| crystal | symmetry | case | theory | remark | result | observed |
|---|---|---|---|---|---|---|
| Ge3Si3N8 | #6 | - | PW91 | - | computed energy band gap 3.04 eV | - |
| NbTaRb2O6 | #123 | +5.4% shear deformation between [110] and [001] | HSE06@PBE | - | computed energy band gap 3.27 eV | - |
| fluorite-type CoSi2 | #225 | uniaxial [111] strain of +0.5% | DFT (PBE) | - | N(E) within ~0.2 eV of EF 0.350 states/eV per atom; avg. Fermi velocity vF 7.380 10⁵ m/s; energy difference ΔE with respect to the unstrained lattice 0.244 meV atom⁻¹; σ_uniaxial (tensile > 0) 1.169 GPa | - |
| niccolite (NiAs) | - | +2% (10-10) biaxial strain | DFT (PBE) | - | N(E) within ~0.2 eV of EF 0.556 states/eV per atom; avg. Fermi velocity vF 5.497 10⁵ m/s; energy difference ΔE with respect to the unstrained lattice 5.275 meV atom⁻¹; average in-plane stress (σxx + σyy)/2 (tensile > 0) 3.197 GPa | - |
| AlInSbAs | #160 | - | DFT (PBEsol) | without LO-TO splitting | highest Γ-point phonon frequency 343 cm⁻¹ | - |
| W4SSe7 | Pm | -0.5% biaxial strain in the (001) plane | PET-OMAD-S+D3(BJ) (machine-learned potential) | - | energy difference ΔE with respect to the unstrained lattice 0.810 meV atom⁻¹; average in-plane stress (σxx + σyy)/2 (tensile > 0) -1.381 GPa | - |
| AlIn6P3Sb4 | #160 | - | PET-OMat-S (machine-learned potential) | without LO-TO splitting | highest Γ-point phonon frequency 307 cm⁻¹ | - |
| GeS2 | Pa-3 | on the lattice of SnS2 | DFT (PBE) | - | ⟨dNN⟩ 2.618 Å; average distance from the Ge site to its 6 nearest neighbors 2.618 Å | - |
| TlGaSSe | R3m | - | SevenNet-l3i5 (machine-learned potential) | without LO-TO splitting | highest Γ-point phonon frequency 229 cm⁻¹ | - |
| ZrPbO3 | #38 | +2% (001) biaxial strain | HSE06@PBE | - | computed minimum vertical band gap 3.920 eV | - |
| NbTaSe3 | #11 | uniaxial [010] strain of +1.5% | DFT (PBE) | - | longest center-to-vertex distance in the Ta coordination polyhedron 2.739 Å; mean lateral strain ε_lat -0.367 % | - |
| ZnTiO3 | Pna21 | +3% biaxial strain in the (001) plane, other dimensions held | rigid-ion Morse (force field) | doubtful | softest optical mode frequency at q = 0 (negative if unstable) 56.94 cm⁻¹ | - |
| AgTi | #129 | in the TiCu lattice | DFT (PBEsol) | - | bulk resistivity × MFP, basal plane 9.905 10⁻¹⁶ Ω m²; ρ0 × λ (∥ c) 17.17 10⁻¹⁶ Ω m² | - |
| GeTe | - | sheet | HSE06 hybrid DFT | - | EA 3.29 eV | - |
| Al2GaInO6 | #146 | - | MACE-MPA-0 (machine-learned potential) | without LO-TO splitting | highest Γ-point phonon frequency 670 cm⁻¹ | - |
| fluorite-type Al2Cu | Fm-3m | +0.5% biaxial strain in the (111) plane | WC | - | N(E) within ~0.2 eV of EF 0.283 states/eV per atom; avg. Fermi velocity vF 11.29 10⁵ m/s | - |
| Cs-I | - | uniaxial [001] strain of -2.4% | r2SCAN meta-GGA | - | computed energy band gap 0.00 eV | unstrained Cs (bcc, Im-3m): band gap = 0 eV (a metal, no gap) |
| CoFe | #166 | in the IrCo lattice | LDA (VWN) | - | magnetization M 2.13 μB per atom | unstrained CoFe (Pm-3m): saturation moment per atom = 2.5 μB (0 K) |
| ZnHgSe2 | #156 | - | DFT (PBEsol) | - | softest optical mode frequency at q = 0 (negative if unstable) 27.76 cm⁻¹ | - |
| Sn3Si | #115 | - | SevenNet-0 (machine-learned potential) | - | E_form 0.12 eV/atom | - |
| α-quartz SiO2 | P3221 | +2.4% biaxial strain in the (0001) plane, other dimensions held | DFT (PBE) | - | energy difference ΔE with respect to the unstrained lattice 2.921 meV atom⁻¹; average in-plane stress (σxx + σyy)/2 (tensile > 0) 1.765 GPa | - |
| Sr3ZrHfTiO9 | Amm2 | +1.5% biaxial strain in the (100) plane | r2SCAN meta-GGA | - | CBM effective mass 0.85 m_e | - |
| Co3RuSi4 | #146 | +3% (0001) biaxial strain | DFT (PBE) | - | lattice strain Δd/d0 of the (0001) planes -2.309 % | - |
| SnZrSe2Te2 | - | two-dimensional (2D) nanosheet, uniaxial Δa/a0 = +2.4%, with a the shortest lattice vector | DFT (PBE) | doubtful | N(E) within ~0.2 eV of EF 0.313 states/eV per atom | - |
| Ga2B3N4As | #44 | - | r2SCAN meta-GGA | - | theoretical density 5.312 g cm⁻³; ⟨dNN⟩ 1.788 Å; unit-cell edge length a 2.961 Å; lattice parameter b 2.969 Å; lattice constant c 21.54 Å; average distance from the B site to the atoms in its nearest-neighbour shell 1.700 Å | - |
| TaGe | #194 | - | DFT (PBEsol) | - | N(E) within ~0.2 eV of EF 0.802 states/eV per atom; avg. Fermi velocity vF 4.248 10⁵ m/s | - |
| Zn2MgSe3 | #71 | - | DFT (PBEsol) | - | theoretical density 5.708 g cm⁻³; ⟨dNN⟩ 2.634 Å; unit-cell edge length a 3.769 Å; lattice parameter b 5.345 Å; lattice constant c 11.32 Å; average distance from the Zn site to its 6 nearest neighbors 2.652 Å | - |
| Al3ScN4 | #215 | - | DFT (PBE) | - | average volume per atom 11.6 Å³ per atom | - |
| Hg6CdCaS8 | #111 | - | DFT (PBE) | - | average volume per atom 27.4 Å³ per atom | - |
| WMoC2 | P63/mmc | - | DFT-LDA | - | N(E) within ~0.2 eV of EF 0.288 states/eV per atom | - |
| AlInSc2O6 | #146 | - | r2SCAN meta-GGA | - | softest optical mode frequency at q = 0 (negative if unstable) 171.0 cm⁻¹; mean electronic dielectric constant ε∞ 4.095; directionally averaged long-wavelength refractive index 2.023; linear birefringence (e-ray index minus o-ray index) -0.053 | - |
| GeGa2Te4 | - | two-dimensional (2D) nanosheet | DFT (PBEsol) | - | N(E) within ~0.2 eV of EF 0.200 states/eV per atom | - |